Q: What does DFT (PBEsol) give for FeNiPt [I4mm, no. 107] (+1.6% biaxial strain in the (110) plane)?
A: The volume is 12.6 Å³ per atom.

Q: What does r2SCAN meta-GGA give for La₄MgN₄Zn [Cmmm, no. 65]?
A: The volume is 18.7 Å³ per atom.